DFT results

Ta2O5 [C2/m], N-on-O substitution (NO) (site 1 of 3), N doping level: 5% by PBE0@PBE (remark: doubtful) -> calculated largest Eg near the Fermi energy 2.598 eV; vs measured: undoped Ta2O5 (phase not stated): band gap 3.85 eV (crystalline)
BaPd2SbBi [Pmm2] by GGA-PBE -> near-Fermi-level density of states (DOS, window half-width ≈ 0.4 eV) 0.529 states/eV per atom
Ir5CoAl6 [Cmmm], neutral Al-on-Ir antisite (AlIr) (site 3 of 3), 36-atom supercell, elemental reference states by GGA-PBE -> defect formation energy 2.27 eV
diamond cubic Si [Fd-3m], (111) surface, 15.8 Å film, hydrogen-capped by GGA-PBE -> surface energy γ relative to the bulk crystal and gas-phase H2 0.119 J/m^2